Computed values

[PBEsol on r²SCAN+rVV10 geometries] free-standing Hf₀.₅Zr₀.₅O₂ slab (parent phase: monoclinic P21/c, orientation: (100), cation layers: 12), Hf and Zr ordered on alternating planes, unpassivated (remark: not checked against measurements): surface energy (mean of both faces) = 1.7 J/m2, relative energy with the bulk monoclinic (P21/c) phase set to zero = 241.9 meV per cation, vacuum-level difference ΔE_vac between the two sides (absolute value) = 0.00 eV
[r²SCAN] amorphous InGaZnO₄ quenched at 3 K/ps, In atom (bonded to 6 O; 3.99 Å from the defect) at an O vacancy holding one H (charge +1; as H on metal; the missing O was bonded to 2 Ga and 2 Zn; nearest metals Zn at 1.6 Å, Zn at 2.2 Å, Ga at 2.3 Å, Ga at 2.6 Å and Ga at 3.5 Å) (remark: such values missed their lab check, which had only other elements; a learned potential made the glass): ¹¹⁵In quadrupolar coupling constant C_Q = 220 MHz, electric-field-gradient (EFG) asymmetry η = 0.30
[ωB97M-V/SMD//B3LYP-D4] reaction of the HF₂⁻ anion with WO₂(OH)–OWO₂OH (model compound for WO₃) that cleaves the W–O linkage in water, 3 added explicit waters, c(etchant) = 1 mol/L, via initial addition of the new group to the metal (remark: this method missed its lab check; the change with temperature is unreliable; rough, as its top isn't a saddle; the metal has fewer neighbors than in many solids, so may react far more easily than its film; the metal may hold too few waters; ωB97M-V's barriers on metals are below measured ones; forms with a further bridge, which can be much lower, were left out): Gibbs energy of activation at 80 °C taken as the largest increase from the reactants or any preceding minimum = 36.8 kJ/mol, log10 of the reaction rate per bond in 1/s from the Eyring equation at 80 °C with 1 M etchant = 7.4
[RPBE on rescaled rev-vdW-DF2 geometries] substitutional Cu atom in the top layer of Mo(111) (remark: the same calculation in rev-vdW-DF2 missed its lab check on pure metals): substitutional formation energy E_form (Cu supplied by solid copper, Mo removed to solid molybdenum) = -0.25 eV
[B2GP-PLYP-D3(BJ)//ωB97X-D3(BJ)] gaseous OsBr4⁺, doublet, cation of: osmium tetrabromide: electronic energy of the S = 3/2 state relative to the S = 1/2 state = 0.26 eV
[ωB97M-V//ωB97X-D3(BJ)] reaction W(CO)₄(PH₃)(g) → W(CO)₃(PH₃)(g) + CO(g) (remark: not checked against measurements): dissociation energy at 0 K = 1.85 eV
[optB88-vdW//r²SCAN+rVV10] a-Al₂O₃ with a surface OH coverage of 7.2 per nm², reaction O-[C4H12NSi]* + Ru(EtCp)2 → O-Ru(EtCp)* + [C4H12NSi]EtCp (Ru(EtCp)2 = bis(ethylcyclopentadienyl)ruthenium) at a full inhibitor layer of bis(dimethylamino)dimethylsilane (bound by SiMe2(NMe2)2 + H* → SiC4H12N* + C2H7N; 1.8 per nm²), in-plane cell area 1.11 nm² (remark: not checked against measurements; from a constrained structure, not a true saddle; one patch of a glass that a learned potential made; the slab has a lower form): ΔE‡ relative to the separated reactants = 5.01 eV, E_a from the adsorbed state = 5.97 eV
[RPBE//rev-vdW-DF2] elementary step CH₃NH* → CH₂NH* + H* at the Al/Ir-terminated (110) surface of IrAl (remark: not checked against measurements): ΔE_r (each adsorbed species calculated separately) = -0.08 eV
[r²SCAN on r²SCAN+rVV10 geometries] TiO₂ with an amorphous structure, reaction Ti-O + H2 → Ti-H + H-O of one molecule with one Ti-O bond, one representative bond of length 2.22 Å between the attacked Ti (bound to 6 O) and the departing O (bound to 4 Ti, at 101°, 109° and 141° to the bond) (remark: not checked against measurements; a learned potential made the glass; the search is unsure in glasses with a metal; includes a lasting rearrangement of the glass): energy of the molecular precursor state relative to the gas-phase molecule plus the empty glass = 0.33 eV
[r²SCAN] ZnS [F4̄3m], Lomer edge dislocation, Burgers vector b = 1/2⟨110⟩, ξ = ⟨110⟩, glide on (001), lowest-energy core configuration among those tried, dipole supercell, d_core–core = 19 Å (remark: not checked against measurements; the crystal between the cell's cores is strongly sheared): d_min(Zn-S) at the S core = 2.20 Å, maximum Zn–S bond length at the S core = 2.52 Å, S-S bond length at the S core = 2.14 Å
[r²SCAN+rVV10//rev-vdW-DF2] atomic Cl adsorbed on Si-terminated tetragonal MoSi2(112) precovered with 4.8 Cl per nm², slab cell with a surface area of 1.24 nm² (remark: the same calculation in rev-vdW-DF2 missed its lab check on clean surfaces; the surface itself rearranges; the layer rearranges into a higher form than its reference, and a lower one may exist): adsorption energy ΔE_ads (exothermic negative) = -3.27 eV, change in adsorption energy relative to the clean surface (positive = weaker binding) = 0.61 eV
[r²SCAN + Boltzmann transport with a constant mean free path] AuBe5-type ZrCu₅, cell and coordinates from the r²SCAN meta-GGA (remark: this method missed its lab check; the mean Hall coefficient's sign depends on the scattering that is assumed): ordinary low-field Hall coefficient R_H at 295 K (negative for electrons) = 0.503 ×10⁻¹⁰ m³/C
[transition-state theory on rev-vdW-DF2//r²SCAN+rVV10] amorphous Si3N4 with 4.3 NH2 and 4.3 NH per nm², MoOF4 adsorbed on a full inhibitor layer of acetic acid (bound by AcOH + NH2* → C2H3O2* + NH3; 4.3 per nm²), less one molecule per cell,, 1.16 nm² cell (remark: not checked against measurements; one patch of a glass that a learned potential made; the slab has a lower form; with estimated vibrations): activation energy of non-dissociative desorption at 400 °C (Arrhenius) = 1.02 eV, log10 k_des (k_des in s⁻¹) for desorption of the intact molecule at 250 °C = 7.1, log10 k_des (k_des in s⁻¹) for desorption of the intact molecule at 400 °C = 9.3, log10 k_des (k_des in s⁻¹) for desorption of the intact molecule at 550 °C = 10.7
[r²SCAN+rVV10] MoO₂Cl₂ adsorption on Si(100)-2×1 with a single Cl on each atom of every dimer, coverage 0.85 per nm², reacted: MoO2Cl3 (with Cl from the surface, on Si) (remark: not checked against measurements; other products may be lower): reactive adsorption energy E_ads vs. gas-phase adsorbate (more negative = stronger binding) = -0.51 eV
[harmonic transition-state theory on RPBE//rev-vdW-DF2] Ni(CH₂CHCH₂)(CH₂CHCH)* → Ni(CH₂CHCH₂)* + CH₂CHCH* step on the Ni-terminated (100) facet of δ-Ni₂Si, indexed with b < a < c (remark: the saddle has no imaginary mode on a rigid slab): log10 of the forward rate coefficient in s⁻¹ at 200 °C = 8.0, log10 of the forward rate coefficient in s⁻¹ at 300 °C = 8.8, log10 of the forward rate coefficient in s⁻¹ at 400 °C = 9.4, log10 k_b (s⁻¹ per site, unit coverages) at 300 °C = 8.3
[GGA-PBEsol] polar orthorhombic HfO₂ (space group 29) with cation-site Nd at 6.25% and compensating O vacancies on 1.56% of the O sublattice, (001) film, +2% biaxial strain, Hf₃₀Nd₂O₆₃ SQS cell, single domain, axis 1 = long axis, axis 3 ∥ P (fluorite reference) (remark: not checked against measurements): elastic tensor component C44 = 80 GPa, elastic tensor component C55 = 57 GPa, elastic tensor component C66 = 94 GPa